Computed values

gaseous MgH2, name: magnesium dihydride by PBE0-D3(BJ)//ωB97X-D3(BJ) (remark: not checked against measurements) => vertical ionization energy 9.57 eV, adiabatic ionization energy (the cation is in loosely held pieces) 7.32 eV
GaAs:Al (F-43m, [Al] = 1.4×10²¹ cm⁻³, 6.25% of the Ga sublattice), neutral dopants arranged periodically, cell fixed to the undoped r2SCAN cell by DFT (r2SCAN) => mean linear lattice strain if the cell were freed 0.012 %, linear lattice strain per dopant density 0.09 Å³
one Rh atom adsorbed on bare NiSi(010) (Pnma, b < a and b < c) by rev-vdW-DF2 (remark: the same calculation in r2SCAN+rVV10 missed its lab check on metal adatoms; the thin slab distorts; the surface is metastable, as it has a lower form) => adsorption energy from the free atom (negative if bound) -6.996 eV
ZnInGaO4 (R3m), ordered model by DFT (PBEsol) => on-site force constant of In (softest direction) 9.6 eV/Å², on-site force constant of In (intermediate direction) 18.4 eV/Å², on-site force constant of In (stiffest direction) 18.4 eV/Å²
acetylacetone (enol) adsorbed on amorphous HfO2 with 6.7 OH per nm², undissociated, 0.84 molecules/nm² by ωB97M-V//r2SCAN+rVV10 (remark: not checked against measurements; one small patch, and a learned potential made the glass) => adsorption energy (negative if bound) -1.53 eV
reaction between adsorbed acetylacetonate and adsorbed atomic oxygen forming CH3C(O)CHC(CH2)O* and OH* on Mo(321), acac: acetylacetonate by optB88-vdW//rev-vdW-DF2 (remark: the same calculation in rev-vdW-DF2 missed its lab check) => activation barrier from the separately adsorbed reactants 1.14 eV
4H-SiC, Bi dopant on a C site, 2b site, CN = 4 (Si), d_avg = 1.88 Å by hybrid DFT (HSE06) (remark: a less sure level; may be too deep; spin-orbit coupling matters here, and is left out; the host's gap may be too narrow; this method missed its lab check) => transition level above valence band (+1/0) 2.89 eV, transition level below conduction band (+1/0) 0.25 eV
gas-phase ion-pair formation e⁻ + SiCl2(OMe2) → SiCl2⁻ + Me2O⁺ + e⁻ by r2SCAN-D4//ωB97X-D3(BJ) (remark: not checked against measurements) => thermochemical threshold energy at 0 K 8.79 eV